compound & symmetry & functional & result \\
\hline
ScIBr$_2$ & C2/m, monoclinic & r2SCAN+rVV10 & distance between the nearest scandium and bromine atoms 2.65 angstrom; distance between the nearest scandium and iodine atoms 2.88 angstrom \\
Sr$_{17}$Ta$_{10}$S$_{42}$ & P1, triclinic & r2SCAN+rVV10 & distance between the nearest tantalum and sulfur atoms 2.24 angstrom; distance between the nearest strontium and sulfur atoms 2.93 angstrom \\
SnH$_5$C$_2$PO$_3$ & Cc, monoclinic & r2SCAN+rVV10 & distance between the nearest hydrogen and carbon atoms 1.09 angstrom; distance between the nearest phosphorus and oxygen atoms 1.53 angstrom; distance between the nearest tin and oxygen atoms 2.10 angstrom \\
Cs$_2$Os$_2$OF$_{10}$ & P2/c, monoclinic & r2SCAN meta-GGA & distance between the nearest osmium and oxygen atoms 1.85 angstrom; distance between the nearest osmium and fluorine atoms 1.90 angstrom; distance between the nearest cesium and fluorine atoms 2.97 angstrom \\